With transition-state theory on r²SCAN+rVV10, we obtain for the reaction Si-N + H2S → Si-SH + H-N of one molecule with one Si-N bond in amorphous Si3N4 (at one 1.74 Å bond picked as typical, with the attacked Si bonded to 4 N, and the leaving N to 3 Si at angles of 109° and 130° to the bond) (remark: not checked against measurements; a learned potential made the glass; other bonds change too; may be several orders of magnitude too high; the attacked bond doesn't fully break; no tunnelling or back reaction) a log10 of the rate per bond in s⁻¹ (in equilibrium with the gas at 1 bar, 25 °C) of -73.5.